DFT results

DFT (LDA) gives As<sub>2</sub>Se<sub>3</sub>V<sub>3</sub> (P-62m) (remark: doubtful: it includes the strain energy of another functional's geometry) a ΔH<sub>f</sub> of -0.3 eV/atom.
DFT-PBE gives 2H-CuO<sub>2</sub>Y (P6<sub>3</sub>/mmc) (at 12 GPa) (remark: doubtful) a calculated minimum direct band gap of 2.827 eV.